First-principles data

compound, method, remark, k_hop per path along the easiest direction (T = 25 °C) [s⁻¹], k_hop per path along the easiest direction (T = 100 °C) [s⁻¹], k_hop per path along the easiest direction (T = 250 °C) [s⁻¹], k_hop per path along the easiest direction (T = 400 °C) [s⁻¹]
single Ir adatom on 3% biaxially tensile-strained Cu(110), transition-state theory on r2SCAN+rVV10, "not checked against measurements; the adatom is metastable, as it's lower once it enters or rearranges the surface", 2500, 150000, 1.7e+07, 2.3e+08
a single Cu adatom on Ru(0001) with a quarter monolayer of C, transition-state theory on RPBE with r2SCAN+rVV10's prefactor, not checked against measurements; the added element's arrangement is assumed, 9.1e+08, 4.6e+09, 2.9e+10, 8e+10